Calculated properties

Q: What does PBEsol give for a sheet of TaWS3Se (-2% uniaxial strain in its plane, at right angles to a shortest lattice vector)?
A: The lateral strain ε<sub>lat</sub> (in-plane) is 0.530 %.

Task: estimate the PBEsol result for an isolated sheet of ordered W<sub>0.5</sub>Mo<sub>0.5</sub>Se<sub>1.5</sub>Te<sub>0.5</sub> (+1.5% uniaxial strain along a shortest lattice vector).
Answer: lateral strain ε<sub>lat</sub> (in-plane) -0.289 %

Q: What does PBEsol give for a sheet of W2S3Se (+1% uniaxial strain in its plane, at right angles to a shortest lattice vector)?
A: The lateral strain ε<sub>lat</sub> (in-plane) is -0.189 %.

Q: What does PBEsol give for an isolated sheet of Mo1 S4 Ta1 (+1% uniaxial strain in its plane, at right angles to a shortest lattice vector)?
A: The lateral strain ε<sub>lat</sub> (in-plane) is -0.253 %.